When the reaction Cl* + Hf(MeCp)2Me(OMe) → Me* + Hf(MeCp)2Cl(OMe) (Hf(MeCp)2Me(OMe) = methoxo(methyl)bis(methylcyclopentadienyl)hafnium) on α-cristobalite SiO2(101) with 4.9 Cl per nm² (1.63 nm² cell) is calculated with r2SCAN+rVV10, the dTS(Hf–Cl) of the bond formed in the reaction is 3.56 Å, the dTS(C–Si) of the bond formed in the reaction is 1.95 Å, the Cl–Si separation at the saddle point for the bond that breaks is 2.27 Å and the lower bound on the imaginary frequency along the reaction coordinate at the transition state is 24 1/cm.